Calculated properties

Calculations on Ti2VW (#216) with DFT (r2SCAN) yield an atomic volume of 15.7 Å3/atom.
Calculations on MnIr2Se4 (#10) with DFT (r2SCAN) yield an E_f of -0.35 eV/atom.
Calculations on LiTlFe4O8 (F-43m) with r2SCAN+U yield a net spin moment of 0.00 Bohr magnetons per atom.
Calculations on Ti3Nb2C3N2 (#160) with isotropic Eliashberg theory in r2SCAN yield a superconducting critical temperature T_c from the isotropic Eliashberg equations of 0.0 K.